formula & space group & theory & result \\
\hline
ZrNb2N & P4/nmm, #129 & r2SCAN meta-GGA & permittivity at 633 nm (ε1) -8.7; permittivity at 633 nm (ε2) 19 \\
BaSr2Eu2Cl10 & I4/mmm, #139 & r2SCAN+rVV10 & nearest neighbours (Eu–Cl) 3.00 Å; nearest neighbours (Sr–Cl) 3.02 Å; nearest neighbours (Ba–Cl) 3.11 Å \\
Li2CaNpTe4 & P2/m & r2SCAN+rVV10 & nearest neighbours (Li–Te) 2.98 Å; nearest neighbours (Np–Te) 3.02 Å; nearest neighbours (Ca–Te) 3.13 Å \\
Ni8Al2Si & C2/m, #12 & r2SCAN meta-GGA & reflectance (450 nm) 53 %; reflectance (550 nm) 59 %; reflectance (633 nm) 63 %; reflectance (650 nm) 63 % \\
Sr2AgNpO6 & C2/m & r2SCAN shifted to the HSE06 gap & refractive index at long wavelengths 2.26; electronic permittivity 5.11; refractive index at 589 nm 2.47; birefringence at long wavelengths 0.295; birefringence at 589 nm 0.500; onset of direct absorption at 1 per μm 2.52 eV \\
LaPd4Ag & F-43m, #216 & r2SCAN meta-GGA & reflectance (450 nm) 56 %; reflectance (550 nm) 53 %; reflectance (633 nm) 51 %; reflectance (650 nm) 52 % \\
Ba5Sr7 & Pmm2, #25 & r2SCAN meta-GGA & volume 61.6 Å³/atom \\
Y2AuSi2 & P4/mbm, #127 & r2SCAN meta-GGA & plasma frequency 3.57 eV; rms Fermi velocity 4.73 ×10⁵ m/s; resistivity times mean free path 19.1 ×10⁻¹⁶ Ω m²; lowest plasma frequency 3.29 eV; highest plasma frequency 3.71 eV; resistivity times mean free path along best axis 19.0 ×10⁻¹⁶ Ω m² \\